GGA-PBE run on B6P5N [P31m] finished: harmonic average of the effective mass of holes over crystal directions = 0.390 m₀, ΔE_mix vs. P63mc BN and P63mc BP = 168.1 meV per atom
LDA run on WSSe [Cm] finished: harmonic average of the effective mass of holes over crystal directions = 0.713 m₀
LDA run on ordered PbSi0.5Ge0.5O4 [Pm] (remark: doubtful) finished: harmonic average of the effective mass of holes over crystal directions = 3.296 m₀
r2SCAN+D3(BJ) run on 1T-HfS2 [P-3m1], sheet, 1 layer finished: harmonic average of the effective mass of holes over crystal directions = 0.268 m₀
r²SCAN run on ScYSi2O7 [C2] (remark: doubtful) finished: harmonic average of the effective mass of holes over crystal directions = 2.329 m₀
r²SCAN run on SnGeSi4 [P3m1] finished: harmonic average of the effective mass of holes over crystal directions = 0.172 m₀
LDA run on W2MoS4Se2 [Cm], nanosheet, 1 ML finished: harmonic average of the effective mass of holes over crystal directions = 0.516 m₀
r2SCAN+D4 run on ordered BiSbS0.5TeSe1.5 [Pm] (remark: doubtful) finished: harmonic average of the effective mass of holes over crystal directions = 0.160 m₀
RPBE run on ordered Na0.5Li0.5Ta0.5Nb0.5O3 [R3] finished: harmonic average of the effective mass of holes over crystal directions = 2.950 m₀
GGA-PBEsol run on ordered Ga0.5Al0.5As0.75Sb0.25 [Pmm2] finished: harmonic average of the effective mass of holes over crystal directions = 0.313 m₀
r²SCAN run on Mg2CdZnTeSO2 [Pm] (remark: doubtful: the gap is so narrow that the bands may be inverted) finished: harmonic average of the effective mass of holes over crystal directions = 0.362 m₀
PBE+D3 run on ordered Sb2S1.5Se1.5 [P2/m], nanosheet, 2-layer slab finished: harmonic average of the effective mass of holes over crystal directions = 0.377 m₀
mBJ run on BeZn5O6 [P31m] finished: harmonic average of the effective mass of holes over crystal directions = 1.237 m₀
GGA-PBEsol run on YSc3In2N6 [Pmmm] finished: harmonic average of the effective mass of holes over crystal directions = 0.494 m₀, G_Hill = 119.9 GPa, modulus of elasticity (Hill average) = 297.6 GPa, highest phonon frequency at q = 0 for the cell used in the calculation = 617.1 1/cm, ΔE_mix vs. Pmmm Sc2InN3 and Pmmm Y2InN3 = 29.74 meV per atom, Poisson's ratio from the Hill-averaged bulk and shear moduli = 0.241
r²SCAN run on SnSiGeO6 [P1] (remark: doubtful) finished: harmonic average of the effective mass of holes over crystal directions = 3.852 m₀
GGA-PBE run on AlB2P3 [I-4m2] finished: harmonic average of the effective mass of holes over crystal directions = 0.316 m₀